Calculated properties

Q: What does SevenNet-l3i5 (machine-learned potential) give for VTiO4 (P-42_1m, tetragonal) (+3% strain applied along the [110] axis)?
A: The energy relative to the unstrained cell is 7.806 meV/atom and the uniaxial stress, positive in tension is 7.635 GPa.

Q: What does rigid-ion Morse (force field) give for ScAlO3 perovskite (Pnma) (-1.5% uniaxial strain along [001])?
A: The energy relative to the unstrained cell is 2.293 meV/atom and the uniaxial stress, positive in tension is -5.101 GPa.

Q: What does DFT (PBEsol) give for ordered Si0.5Ge0.5 (I-4m2, tetragonal) (+1% strain applied along the [110] axis)?
A: The energy relative to the unstrained cell is 0.634 meV/atom and the uniaxial stress, positive in tension is 1.048 GPa.

Q: What does PET-OMat-S (machine-learned potential) give for a 2D sheet of InTe (strained -2% along both in-plane axes)?
A: The energy relative to the unstrained cell is 5.728 meV/atom and the mean in-plane stress, positive in tension is -1.147 N/m.

Task: estimate the optB88-vdW result for Si7Ge4Sn3 (Cm, monoclinic) (biaxially strained by +2.4% in the (010) plane).
Answer: energy relative to the unstrained cell 12.26 meV/atom and mean in-plane stress, positive in tension 3.163 GPa

Task: estimate the DFT (PBEsol) result for ordered Ge1.5Si1.5N4 (R-3m, rhombohedral) (uniaxial [0001] strain of +2.4%, laterally clamped).
Answer: energy relative to the unstrained cell 9.788 meV/atom and uniaxial stress, positive in tension 14.42 GPa

Q: What does DFT (PBE) give for a 2D sheet of Sn2HfS4Se2 (strained +1.2% along both in-plane axes)?
A: The energy relative to the unstrained cell is 2.683 meV/atom and the mean in-plane stress, positive in tension is 0.904 N/m.

Task: estimate the MACE-MPA-0 (machine-learned potential) result for Pt7Co6Fe (P4/mmm, tetragonal) (biaxially strained by -1.5% in the (001) plane).
Answer: energy relative to the unstrained cell 6.542 meV/atom and mean in-plane stress, positive in tension -5.417 GPa

Task: estimate the PBE+D3(BJ) result for wurtzite InN (P6_3mc, hexagonal) (biaxially strained by -1.5% in the (10-10) plane).
Answer: energy relative to the unstrained cell 4.789 meV/atom and mean in-plane stress, positive in tension -3.169 GPa

Q: What does EAM (force field) give for NiCu2Al (R-3m) (+0.75% uniaxial strain along [0001])?
A: The energy relative to the unstrained cell is 0.313 meV/atom and the uniaxial stress, positive in tension is 1.040 GPa.

Task: estimate the SevenNet-l3i5 (machine-learned potential) result for Al2LuLaO6 (I-42m, tetragonal) (biaxially strained by -2% in the (001) plane).
Answer: energy relative to the unstrained cell 7.684 meV/atom and mean in-plane stress, positive in tension -5.917 GPa

Q: What does DFT (PBEsol) give for CdZnTe2 (P-4m2) (-1.5% uniaxial strain along [100], other dimensions held)?
A: The energy relative to the unstrained cell is 1.882 meV/atom and the uniaxial stress, positive in tension is -1.141 GPa.